Computed values

Within r2SCAN+U, PuH2CP2O6 in C2/m, #12 is found to have a mean Bader effective charge Q_B of Pu of 2.67 e, a mean Bader effective charge Q_B of H of 0.12 e, a mean Bader effective charge Q_B of C of -1.40 e, a mean Bader effective charge Q_B of P of 3.67 e and a mean Bader effective charge Q_B of O of -1.48 e.

Within r2SCAN+U, TiVO4 in Cmmm is found to have an average volume per atom of 10.1 A^3/atom.